Simulation summary

gallium(III) arsenide (GaAs) in F-43m, no. 216, Ni interstitial at the perfect screw (0°) dislocation, Burgers vector 1/2⟨110⟩, line along ⟨110⟩, core structure: glide set, reconstructed with a double period, one defect per 16.0 Å of line
functional: HSE06 on r2SCAN geometries
remark: not checked against measurements
thermodynamically stable defect charge state at the core, midgap Fermi level: 0.00 e
most stable charge state in the bulk with the Fermi level at mid-gap: 0.00 e
bulk defect level (+1/0) above Ev: 0.60 eV